Simulation summary

We ran HSE06 on a vacancy on an O site near the interface of nitrided SiO2 with Si(001) (4.0 Å deep in the a-SiO2 layer measured from interface 1, bonded to 2 Si) (remark: one site in one model; a metastable level; this method missed its lab check) and found that its (+2/+1) charge transition level above the Si VBM is 0.20 eV, its thermodynamic transition level (+2/+1), energy below the conduction band minimum of Si is 0.92 eV, its thermodynamic charge-state transition energy (+2/+1) measured from the valence band top of amorphous SiO2 is 4.00 eV and its E_CBM(a-SiO2) − ε(+2/+1) is 3.47 eV.
We ran TASK on a near-interface Si vacancy, HfO2/SiO2 on (110) Si (Si side of interface 1 (upper Si(110) face adjoining SiO2), depth 2.8 Å, site with 4 Si neighbors) (remark: one site in one model; a metastable level in HSE06; the same calculation in HSE06 missed its lab check) and found that its (-1/-2) charge transition level above the Si VBM is 0.91 eV.